Computed values

Compound; Space group; System; Functional; Remark; Distance between the Ir-Ir neighbours that the load stretches most (at 10% tensile strain) [Å]; Distance between the Ir-Ir neighbours that the load stretches most (at 12.5% tensile strain) [Å]; Distance between the Ir-Ir neighbours that the load stretches most (at 15% tensile strain) [Å]; Distance between the Ir-Ir neighbours that the load stretches most (at 17.5% tensile strain) [Å]; Distance between the Ir-Ir neighbours that the load stretches most (at 20% tensile strain) [Å]; Distance between the Ir-Ir neighbours that the load stretches most (at 22.5% tensile strain) [Å]
cubic Ir; Fm-3m; uniaxial tension along [111] superimposed on a constant hydrostatic pressure of 8 GPa, other stress components relaxed, stress and strain relative to the hydrostatic state; r2SCAN; past the first instability in r2SCAN; 2.869; 2.913; 2.957; 3.002; 3.048; 3.093